Crystal	Symmetry	Theory	Result	lab value
ordered Ga$_{0.75}$Al$_{0.25}$Sb	No. 215	r2SCAN+rVV10	density 5.23 g/cm³; energy above competing phases 2 meV/atom; cohesive energy 3.20 eV/atom	-
Bi$_8$Ge$_7$RuTe$_{20}$	No. 8	r2SCAN+rVV10	density 7.25 g/cm³; energy above competing phases 79 meV/atom; cohesive energy 3.07 eV/atom	-
manganese selenophosphate (MnPSe$_3$)	No. 148	r2SCAN+rVV10	density 4.58 g/cm³; energy above competing phases -61 meV/atom; cohesive energy 3.53 eV/atom	-
DyCuIn	No. 216	r²SCAN	density 8.31 g/cm³; energy above competing phases 107 meV/atom; states at Fermi level 1.09 per eV per atom	-
Ce$_2$InO$_2$	No. 139	r2SCAN+rVV10	density 6.61 g/cm³; energy above competing phases 14 meV/atom; cohesive energy 6.03 eV/atom; states at Fermi level 1.06 per eV per atom	-
ZrMoN	No. 129	r²SCAN	density 8.26 g/cm³; energy above competing phases 26 meV/atom; states at Fermi level 0.39 per eV per atom	-
Ca$_3$Ni$_2$Sn$_7$	No. 65	r²SCAN	density 6.12 g/cm³; energy above competing phases 30 meV/atom; cohesive energy 3.61 eV/atom; states at Fermi level 0.48 per eV per atom	-
Tl3TaSe2S2	Fmm2	r²SCAN	density 6.93 g/cm³; energy above competing phases -1 meV/atom; cohesive energy 3.91 eV/atom	-
Ga$_4$PbSb$_2$Te	No. 121	r2SCAN+rVV10	density 6.01 g/cm³; energy above competing phases 98 meV/atom; cohesive energy 3.04 eV/atom	-
vanadium monoboride (VB)	No. 166	r²SCAN	density 5.37 g/cm³; cohesive energy 6.04 eV/atom; states at Fermi level 0.372 per eV per atom	VB (CrB type, Cmcm): density = 5.44 g/cm³ (pycnometry)
PtBe$_{16}$Sn$_8$Ge$_7$As$_{32}$	No. 3	r²SCAN	density 5.20 g/cm³; energy above competing phases 47 meV/atom; cohesive energy 3.52 eV/atom; states at Fermi level 0.09 per eV per atom	-
GeTeSe	No. 11	r2SCAN+rVV10	density 5.73 g/cm³; energy above competing phases 73 meV/atom; cohesive energy 3.17 eV/atom; states at Fermi level 0.03 per eV per atom	GeTeSe (β): density = 5.2 g/cm³ (after shock compression)
Li$_3$Cu$_{13}$	No. 38	r²SCAN	density 7.60 g/cm³; energy above competing phases 17 meV/atom; cohesive energy 3.46 eV/atom; states at Fermi level 0.30 per eV per atom	-
ordered Ga$_{0.875}$Al$_{0.125}$Sb	No. 216	r2SCAN+rVV10	density 5.42 g/cm³; energy above competing phases 1 meV/atom; cohesive energy 3.17 eV/atom	-
1T-platinum(IV) selenide	No. 164	vdW-DF-cx	density 9.76 g/cm³; energy above competing phases -94 meV/atom; states at Fermi level 0.27 per eV per atom	density = 9.53 g/cm³
Y$_7$RhV$_8$O$_{32}$	No. 82	r2SCANh	density 4.92 g/cm³; energy above competing phases 74 meV/atom	-